Computed values

Task: estimate the DFT (LDA) result for the (100) surface of ZrTiSi2 [Pmn21] (3.7 Å film) (remark: doubtful: it includes the strain energy of another functional's geometry).
Answer: γ_surf 2.2 J/m2

Task: estimate the DFT (r2SCAN) result for the (100) MnLiAs surface [P4/nmm] (7.6 Å thick film) (remark: not the ground state; doubtful: it includes the strain energy of another functional's geometry).
Answer: γ_surf 0.6 J/m2

Task: estimate the DFT (PBE) result for the (010) VHfSi4 surface [Amm2] (5.4 Å thick film).
Answer: γ_surf 1.8 J/m2

Task: estimate the WC result for the (110) Ga2RhRu surface [Fm-3m] (10.6 Å thick film) (remark: doubtful: it includes the strain energy of another functional's geometry).
Answer: γ_surf 1.8 J/m2

Task: estimate the revPBE result for the (110) InSc4N5 surface [I4/mmm] (4.6 Å thick film) (remark: doubtful: it includes the strain energy of another functional's geometry).
Answer: γ_surf 1.0 J/m2

Q: What does DFT (PBEsol) give for the (110) InCuAuLi surface [F-43m] (6.6 Å thick film)?
A: The γ_surf is 0.9 J/m2.

Q: What does PET-OMat-S+D3(BJ) (machine-learned potential) give for the (010) GaAl2Li3O6 surface [C2/m] (4.3 Å thick film)?
A: The γ_surf is 2.5 J/m2.

Task: estimate the PET-OMat-S (machine-learned potential) result for the (11-20) surface of WMo2C3 [P-6m2] (4.3 Å film).
Answer: γ_surf 3.5 J/m2

Q: What does DFT (PBE) give for the (100) dizirconium silicide surface [I4/mcm] (9.8 Å thick film) (remark: doubtful: it includes the strain energy of another functional's geometry)?
A: The γ_surf is 2.4 J/m2.

Task: estimate the WC result for the (010) Sn8AuPd surface [C222] (5.9 Å thick film) (remark: doubtful: it includes the strain energy of another functional's geometry).
Answer: γ_surf 0.4 J/m2

Q: What does revPBE give for the (100) monoclinic aluminum niobate surface (17.5 Å thick film) (remark: doubtful: it includes the strain energy of another functional's geometry)?
A: The γ_surf is 1.3 J/m2.

Task: estimate the DFT (r2SCAN) result for the (110) face of orthorhombic tridymite (silica) [C2221] (13.2 Å thick film) (remark: doubtful: it includes the strain energy of another functional's geometry).
Answer: γ_surf 2.0 J/m2
Experiment gives SiO2 (phase not stated) a mean surface energy of 0.3 J/m².

Q: What does PET-OMat-S (machine-learned potential) give for the (110) Al3NiRhIr surface [P4mm] (6.3 Å thick film)?
A: The γ_surf is 1.7 J/m2.

Q: What does r²SCAN+D3(BJ)-ATM give for the (111) CdH2 surface [Fm-3m] (11.7 Å thick film) (remark: doubtful: the cells may differ in a second way, such as a distortion that only some of them made, so their differences needn't come from the stated change)?
A: The γ_surf is -0.2 J/m2.

Task: estimate the DFT (PBEsol) result for the (010) Pt2GeSi surface [Pmc21] (6.0 Å thick film).
Answer: γ_surf 1.9 J/m2

Task: estimate the vdW-DF-cx result for the (110) GeSiO4 surface [C2221] (10.0 Å thick film) (remark: doubtful: it includes the strain energy of another functional's geometry).
Answer: γ_surf 1.0 J/m2